crystal & space group & system & method & remark & result \\
\hline
bare C54 TiSi$_{2}$(001) surface & - & tetrakis(dimethylamido)hafnium adsorbed on a full inhibitor layer of butanal (bound by butanal → C4H7O* + H*; 3.8 per nm²), 1.57 nm² periodic slab model & r2SCAN+rVV10 & the inhibitors move aside, over an unknown barrier; the slab has a lower form & closest Hf···H contact, Hf of the molecule to H of an inhibitor 3.07 Å; elevation of the precursor's Hf above the highest non-hydrogen atom of the undisturbed layer 1.4 Å; total Bader charge of the adsorbed molecule 0.01 e \\
the fourth transition state in the aqueous cleavage of the Si-Si bond of Si(SiH3)(OH)2-SiH3 (a cluster model of silicon) by water (helped by ethylenediamine) & - & 3 further explicit waters, etchant at 1 mol/L, associative path; at this point: H transfer & ωB97M-V/SMD//B3LYP-D4 & - & IAO-derived charge of the silicon center 1.52 e; charge of the departing Si atom in the intrinsic atomic orbital basis -0.01 e \\
transition state for diffusion of C into the stepped Mo(321) surface & - & 1.8 C atoms per nm², between the lowest-energy surface and subsurface (depth ≤ 2.15 Å) sites & rev-vdW-DF2 & - & maximal displacement magnitude among host atoms 0.68 Å; elastic strain energy stored in the host lattice 1.97 eV \\
bare TiN(100) & - & reaction [C6H18NSi2]* + MoO2Cl2 → Cl* + [C6H18NSi2]MoO2Cl* at a full inhibitor layer of hexamethyldisilazane (bound by SiMe3(NHSiMe3) → Si2C6H18N* + ½ H2; 1.7 per nm²), 1.78 nm² cell, gas at 10 Pa & transition-state theory on rev-vdW-DF2//r2SCAN+rVV10 & not checked against measurements; a lower path may exist; from a constrained structure, not a true saddle; in the adsorbed product the ligand only bridges to the surface; its electronic state is in doubt; the top may be a constrained point on the way into the layer; with estimated vibrations & lg(r$_{net}$ / s⁻¹) per site, competing pathways excluded, T = 250 °C -15.6; lg(r$_{net}$ / s⁻¹) per site, competing pathways excluded, T = 400 °C -9.1; lg(r$_{net}$ / s⁻¹) per site, competing pathways excluded, T = 550 °C -5.0 \\
c-CeO$_{2}$(110) (fluorite, Fm-3m, free-standing slab, 5 cation layers) & - & unpassivated & r2SCAN+rVV10 & not checked against measurements; the k-mesh can miss a band edge & electron affinity from the bulk CBM, averaged over both surfaces 3.29 eV \\
atomic O adsorbed on bare rutile TiO2(110) & - & coverage 0.87 per nm² & r2SCAN+rVV10 & - & surface preparation energy (distortion to the adsorption geometry) 1.14 eV; E$_{int}$ between the deformed adsorbate and surface -3.13 eV; nonlocal vdW term of the adsorption energy -0.14 eV; ZPE change on adsorption 0.09 eV; ω$_{max}$ of the adsorbate (harmonic) 936 cm^-1 \\
orthorhombic perovskite ZrPbO$_{3}$ & Pbam & point defect Ca$_{\mathrm{Pb}}$, at the 4h position with 8 O nearest neighbours, average bond length 2.73 Å & r2SCAN with HSE06 band edges & a charge may not be stable; may be too deep; the host's gap is unsure; the carriers probably lie mostly on the host's atoms; the carriers may be the host's own & (0/-2) transition level above the valence band 3.70 eV; (0/-2) transition level below the conduction band 0.15 eV \\
the aqueous cleavage of the B-O bond of [B(OH)2F-OSiH3]⁻ (a cluster model of borosilicate glass) by OH⁻ & - & 3 further explicit waters, etchant at 1 mol/L, dissociative path & ωB97M-V/SMD//B3LYP-D4 & this method missed its lab check; the change with temperature is unreliable; continuum solvation is poor at so high a charge & overall free-energy barrier ΔG‡ (80 °C, largest climb from the reactants or any earlier minimum) 91.2 kJ/mol; log10 of the per-bond transition state theory rate in s⁻¹ at 80 °C in 1 M etchant -0.6 \\
bare Ru(0001) & - & reaction Ru(EtCp)2 → C14H17Ru* + H* (by C-H scission; Ru(EtCp)2 = bis(ethylcyclopentadienyl)ruthenium) at a full inhibitor layer of benzotriazole (bound by benzotriazole → C6H5N3*; 1.9 per nm²), 1.57 nm² cell & optB88-vdW//r2SCAN+rVV10 & not checked against measurements & apparent activation energy relative to the separated reactants -0.46 eV; reaction barrier from the adsorbed state 0.76 eV; transition-state destabilization by the inhibitor (positive if raised), inhibited minus uninhibited surface at their respective best sites 1.21 eV; energy of the adsorbed products relative to the separated reactants -0.90 eV \\
wurtzite GaN & P63mc & N on Ga's site, charge +1, C3v symmetry, local vibrational mode: the 3rd highest of 5, mostly of atoms other than the defect's N, in a phonon gap & RPBE at r2SCAN's lattice & its lab check passed, but had no case like this & harmonic frequency 460 cm^-1 \\
one layer of pseudomorphic Ni on Cu(111) & - & - & GGA-PBEsol & the added element's arrangement is assumed & d-band center ε$_{d}$ (top-layer Ni, vs. E$_{F}$) -1.15 eV \\
L12 Al3Sc & Pm-3m & Ta on Al's site & GGA-PBEsol & not checked against measurements & ΔE$_{f}$ at a hydrostatic volume change ΔV/V$_{0}$ = -1.5% 57 meV; ΔE$_{f}$ at a hydrostatic volume change ΔV/V$_{0}$ = +1.5% -54 meV; E$_{f}$(ε) − E$_{f}$(0) for biaxial strain ε = -2% in the (001) plane, most favorable orientation 14 meV; E$_{f}$(ε) − E$_{f}$(0) for biaxial strain ε = +2% in the (001) plane, most favorable orientation -172 meV; strain-induced shift in formation energy for the lowest-energy defect orientation, uniaxial stress along [100], -1% strain 2 meV; strain-induced shift in formation energy for the lowest-energy defect orientation, uniaxial stress along [100], +1% strain -62 meV \\
gas-phase reaction CoCp(CO) + SiF(OH)(OSiH3)2 → CoH(OSiF(OSiH3)2)Cp(CO) & - & second reactant: a molecular model of a silanol beside a fluoride; surface modeled: silica & ωB97M-V//ωB97X-D3(BJ) & not checked against measurements; a species has a lower, rearranged form & enthalpy change from reactants to products at 298 K 2.6 kJ/mol; Gibbs free energy of the products relative to the reactants at 100 °C and 1 bar 89.1 kJ/mol; Gibbs free energy of the products relative to the reactants at 200 °C and 1 bar 112.7 kJ/mol; Gibbs free energy of the products relative to the reactants at 300 °C and 1 bar 136.3 kJ/mol; Gibbs free energy of the products relative to the reactants at 400 °C and 1 bar 159.7 kJ/mol \\
GaSb & - & point defect H$_{\mathrm{i}}$ & r2SCAN+rVV10 & - & net atomic charge of H from Bader analysis, defect charge state +1 -0.39 e; net atomic charge of H from Bader analysis, defect charge state -1 -0.44 e \\
amorphous SiO2 with 4.1 OH per nm² & - & (1-ethyl-1,4-cyclohexadiene)(ethylbenzene)ruthenium adsorbed on a full inhibitor layer of acetic acid (bound by AcOH + OH* → C2H3O2* + H2O; 3.4 per nm²), less one molecule per cell,, 1.45 nm² cell, gas at 10 Pa & transition-state theory on HSE06-D3(BJ)//r2SCAN+rVV10 & not checked against measurements; crowded by its periodic images; one patch of a glass that a learned potential made; the slab has a lower form; with estimated vibrations & common logarithm of the fraction of sites occupied by the intact molecule at equilibrium at 250 °C, disregarding reactions -7.4 \\
cubic GaP & F$\bar{4}$3m & Zn_Ga at the (111) intrinsic stacking fault, -1 charge state, referenced to the corresponding bulk site on the energetically favored side of the polar fault & PBEsol on rescaled r2SCAN geometries (VASP) & not checked against measurements; uncertain by about 0.005 eV from the potential step across the fault & E$_{site}$ at d = 0.4 Å from the fault center (cation-face side, hexagonal layer) 0.015 eV; site energy E$_{site}$ in hexagonal (ABA) stacking at a distance of 2.8 Å from the central plane of the fault in the anion-face direction 0.007 eV \\
H$_{3}$PO$_{4}$ attack on a SiF$_{3}$-OSi(OH)$_{2}$F cluster representing SiO$_{2}$ with Si–O bond rupture in aqueous medium & - & associative pathway, 3 additional explicit waters, etchant concentration 1 mol/L & LC-ωPBE-D3(BJ)/SMD//B3LYP-D4 & this method missed its lab check & G(TS4) − G(separated reactants) for Si–O cleavage with H transfer at 25 °C 34.8 kJ/mol; Gibbs free energy change from the separated reactants to the product complex at 25 °C 22.9 kJ/mol \\
hexagonal SiC & P6$_{3}$mc & Si primary knock-on atom (PKA), 4H polytype, PKA on one of the inequivalent sites with 4 C nearest neighbors, 192-atom supercell at 0 K, recoil along [-0.2 -0.8 1 0.35], 54° from the direction to a bonded neighbor, impact parameter 0.7 Å with the Si atom 4.3 Å ahead, single trajectory at a PKA energy of 67.5 eV & r²SCAN & not checked against measurements & max. PE over trajectory frames (perfect lattice taken as zero) 54.72 eV \\
layered hexagonal AlN doped with 16.7 cat% In, held flat & - & in-plane cell vectors of the wurtzite phase's (0001) plane scaled by -3% biaxial strain, one special quasi-random Al$_{40}$In$_{8}$N$_{48}$ cell & r2SCAN+rVV10 & not checked against measurements & energy relative to the wurtzite film 723.3 meV per formula unit \\
SiCl2 adsorbed on Si-terminated NiSi2(111) & - & - & rev-vdW-DF2 & this method missed its lab check on binding energies & ΔG of adsorption at 200 °C and a pressure of 10 Pa, harmonic adsorbate model -0.45 eV; ΔG of adsorption at 300 °C and a pressure of 10 Pa, harmonic adsorbate model -0.20 eV; ΔG of adsorption at 400 °C and a pressure of 10 Pa, harmonic adsorbate model 0.05 eV \\
unpassivated silicon (100) in the p(2×2) tilted-dimer structure & - & C atom (bonded to 3 H and Si; one of 3 alike) of intact adsorbed SiHMe3, areal coverage of 0.85 per square nanometer & PBEsol ΔSCF on r2SCAN+rVV10 geometries & not checked against measurements & core-level C 1s binding-energy shift (relative to C bonded to 3 H and Si in gaseous SiHMe3) -0.48 eV \\
free pair of neutral magnesium and copper atoms & - & lowest state found, referenced to the free atoms & scalar-relativistic ωB97M-V & not checked against measurements & pair potential V(r) at r = 0.45 Å 938.2 eV; pair potential V(r) at r = 0.5 Å 689.3 eV; pair potential V(r) at r = 0.6 Å 396.3 eV; pair potential V(r) at r = 0.7 Å 241.5 eV; pair potential V(r) at r = 0.8 Å 147.2 eV; pair potential V(r) at r = 0.9 Å 88.60 eV \\
wurtzite AlN with Mg on 12.5% of the cation sites and Ti on 12.5% of the cation sites & - & stress-free, one quasi-random Al36Mg6Ti6N48 cell, single domain & r2SCAN+rVV10 & not checked against measurements & second-order elastic constant C11 349 GPa; second-order elastic constant C12 142 GPa; second-order elastic constant C13 119 GPa; second-order elastic constant C33 274 GPa; second-order elastic constant C44 108 GPa \\
FeSi-type RuSi & P213 & interstitial Mo & DD-RSH-CAM & - & d$_{NN}$(Mo–Si) at q = +3 2.26 Å; d$_{NN}$(Mo–Si) at q = +2 2.26 Å \\